DFT results

intermetallic Y2NiZn (P2_1/m)
functional: mBEEF
density of states within about 0.2 eV of the Fermi energy: 0.853 states/eV per atom

bcc Sn (Im-3m), at 1.5 GPa
functional: vdW-DF2
density of states within about 0.2 eV of the Fermi energy: 0.690 states/eV per atom
mean Fermi velocity ⟨vF⟩: 12.02 10⁵ m/s

ZrNbGe (P4/nmm)
functional: PBEsol
density of states within about 0.2 eV of the Fermi energy: 0.412 states/eV per atom

HgCu2SiSeTe3 (Cm), (100) in-plane biaxial strain of +2%
functional: PBEsol
density of states within about 0.2 eV of the Fermi energy: 0.029 states/eV per atom
strain energy: 7.080 meV atom⁻¹
mean in-plane stress σ∥ (positive = tensile): 2.181 GPa

FePd2Ni6 (C2/m)
functional: WC
density of states within about 0.2 eV of the Fermi energy: 1.123 states/eV per atom
spin polarization near EF: -71.74 %
highest spin magnetic moment among all atomic sites: 3.002 μ_B

lead rhodium fluoride PbRhF6 (R-3), in the SnRhF6 lattice
functional: BEEF-vdW
density of states within about 0.2 eV of the Fermi energy: 0.799 states/eV per atom
spin polarization near EF: -77.15 %
highest spin magnetic moment among all atomic sites: 0.596 μ_B

L12 GaFe3 (Pm-3m)
functional: r2SCAN
density of states within about 0.2 eV of the Fermi energy: 0.388 states/eV per atom
mean Fermi velocity ⟨vF⟩: 3.610 10⁵ m/s
spin polarization near EF: -42.90 %
highest spin magnetic moment among all atomic sites: 2.586 μ_B
measured: GaFe3 (Fm-3m): ordered moment 2.18 μB (for Fe, 298 K, site D)

intermetallic Pt3Zn7 (Amm2)
functional: r2SCAN
density of states within about 0.2 eV of the Fermi energy: 0.241 states/eV per atom

strontium molybdenum sulfide SrMoS3 (Pm-3m)
functional: rMS-RPBEl
density of states within about 0.2 eV of the Fermi energy: 0.515 states/eV per atom

intermetallic Ag2Cu3In5 (P3m1), in the Ni2Cu3In5 lattice
functional: r2SCAN
remark: doubtful
density of states within about 0.2 eV of the Fermi energy: 0.313 states/eV per atom

ruthenium telluride Ru3Te4 (R-3m)
functional: r2SCAN+rVV10
density of states within about 0.2 eV of the Fermi energy: 0.738 states/eV per atom

B2 MnPd (Pm-3m), +2.4% biaxial strain in the (001) plane
functional: r2SCAN
remark: not the ground state
density of states within about 0.2 eV of the Fermi energy: 0.371 states/eV per atom
mean Fermi velocity ⟨vF⟩: 6.855 10⁵ m/s
spin polarization near EF: -32.68 %
highest spin magnetic moment among all atomic sites: 4.241 μ_B
orbital moment of the most magnetic element: 0.000 μ_B
mean in-plane stress σ∥ (positive = tensile): 1.201 GPa
measured: unstrained MnPd (CuAuI type, P4/mmm): ordered moment 4.4 μB (for Mn, 298 K, neutron diffraction)

zirconium molybdenum chromium carbide Zr2Mo2CrC5 (R3m), under uniaxial strain of -1% in the [0001] direction
functional: HSE06
remark: doubtful: the average over energy may be far from the value at the Fermi level itself, and can even change the other way
density of states within about 0.2 eV of the Fermi energy: 0.161 states/eV per atom

intermetallic NbMoCu3Al3 (Pmm2)
functional: mBEEF
density of states within about 0.2 eV of the Fermi energy: 0.550 states/eV per atom

CoPd2Ni2 (I4mm)
functional: MS-PBEl
density of states within about 0.2 eV of the Fermi energy: 1.090 states/eV per atom
spin polarization near EF: -68.66 %
highest spin magnetic moment among all atomic sites: 2.015 μ_B

tungsten cobalt platinum silicide W2CoPt2Si4 (P3m1)
functional: HSE06
density of states within about 0.2 eV of the Fermi energy: 0.363 states/eV per atom

Ti3IrPt2Si3 (P3m1)
functional: LDA
remark: doubtful: the average over energy may be far from the value at the Fermi level itself, and can even change the other way
density of states within about 0.2 eV of the Fermi energy: 0.480 states/eV per atom

intermetallic InNi5 (P-62m)
functional: r2SCAN
density of states within about 0.2 eV of the Fermi energy: 1.175 states/eV per atom
spin polarization near EF: -61.60 %
highest spin magnetic moment among all atomic sites: 0.542 μ_B

HfTe (P4/nmm), +3.6% biaxial strain in the (001) plane, other dimensions held
functional: LDA
density of states within about 0.2 eV of the Fermi energy: 0.570 states/eV per atom
strain energy: 45.71 meV atom⁻¹
mean in-plane stress σ∥ (positive = tensile): 8.231 GPa

intermetallic ZrAg3 (Pm-3m)
functional: r2SCAN
density of states within about 0.2 eV of the Fermi energy: 1.338 states/eV per atom
mean Fermi velocity ⟨vF⟩: 2.776 10⁵ m/s

intermetallic VCo2 (Immm), in the VPt2 lattice
functional: r2SCAN
remark: doubtful
density of states within about 0.2 eV of the Fermi energy: 0.922 states/eV per atom
mean Fermi velocity ⟨vF⟩: 3.000 10⁵ m/s
spin polarization near EF: -33.49 %
G_Hill: 52.77 GPa
Hill-averaged Young's modulus: 111.2 GPa
highest spin magnetic moment among all atomic sites: 1.868 μ_B

2H-vanadium(IV) telluride (P6_3/mmc), in the TaTe2 lattice
functional: r2SCAN-L
density of states within about 0.2 eV of the Fermi energy: 0.233 states/eV per atom
spin polarization near EF: 65.43 %
highest spin magnetic moment among all atomic sites: 1.166 μ_B

CoCu (P-3m1), at 10 GPa
functional: MVS
density of states within about 0.2 eV of the Fermi energy: 0.611 states/eV per atom
spin polarization near EF: -58.23 %
highest spin magnetic moment among all atomic sites: 1.807 μ_B

intermetallic LaNiAl (P-62m), +2.4% equibiaxial strain in (0001), other strain components zero
functional: r2SCAN
density of states within about 0.2 eV of the Fermi energy: 0.740 states/eV per atom
strain energy: 10.14 meV atom⁻¹
mean in-plane stress σ∥ (positive = tensile): 3.260 GPa

dizirconium silicide (I4/mcm), under uniaxial strain of -1.2% in the [110] direction
functional: HSE06
density of states within about 0.2 eV of the Fermi energy: 0.281 states/eV per atom

La4GeAsTe2 (P2/m), (010) in-plane biaxial strain of +1%
functional: HSE06
density of states within about 0.2 eV of the Fermi energy: 0.289 states/eV per atom
strain energy: 2.379 meV atom⁻¹
mean in-plane stress σ∥ (positive = tensile): 1.141 GPa

Sn4Mg2CN (P-3m1)
functional: HSE06
density of states within about 0.2 eV of the Fermi energy: 0.379 states/eV per atom

Mo3Sb (Pm-3n)
functional: HSE06
density of states within about 0.2 eV of the Fermi energy: 0.394 states/eV per atom

Ti2Rh4Ni2B (I4/mmm), -1% uniaxial strain along [110]
functional: PBEsol
density of states within about 0.2 eV of the Fermi energy: 0.633 states/eV per atom
strain energy: 0.899 meV atom⁻¹
uniaxial stress (+ tensile, − compressive): -2.443 GPa

In3Sb2As (I4/mmm)
functional: AM05
density of states within about 0.2 eV of the Fermi energy: 0.577 states/eV per atom

hafnium titanium selenide Hf2TiSe6 (C2/m)
functional: rev-vdW-DF2
density of states within about 0.2 eV of the Fermi energy: 0.158 states/eV per atom

intermetallic YNiCu (Pmma)
functional: LDA
density of states within about 0.2 eV of the Fermi energy: 0.646 states/eV per atom